Computed values

Compound  Case  Method  Remark  Result
manganese cluster containing 4 atoms, supported on platinum(111)  before reaction with the surface  r2SCAN+rVV10  this method missed its lab check  total energy difference, heaped or upright configuration minus flat-lying configuration 2.22 eV
bulk AlP (F-43m) in which 3.12% of the phosphorus sites are occupied by oxygen (impurity density 7.6×10²⁰ cm⁻³)  ordered neutral dopants, r2SCAN lattice parameters of the pristine host, site symmetry 3m, spin-orbit coupling neglected  r²SCAN  not checked against measurements  net magnetic moment per dopant 1 μ_B; site-projected magnetic moment of O 0.06 μ_B; magnetic moment on the atoms neighboring O 0.17 μ_B